Li26AgBi9 (P31m) by r2SCAN+rVV10 -> shear modulus 23.7 GPa, Young's modulus 57 GPa
Ba2SrSeO6 (Fm-3m, cubic) by r²SCAN -> shear modulus 60 GPa, Young's modulus 154 GPa
Li5Fe3O8 (C2, monoclinic) by r2SCAN+U -> shear modulus 78 GPa, Young's modulus 190 GPa
FeO (I-4m2, tetragonal) by r2SCAN+U -> shear modulus 29 GPa, Young's modulus 81 GPa; vs experiment: FeO (cubic, Fm-3m): shear modulus 46.8 GPa (single crystal, isotropic average, zero-pressure intercept of linear fit below 4.7 GPa, GHz ultrasonic interferometry)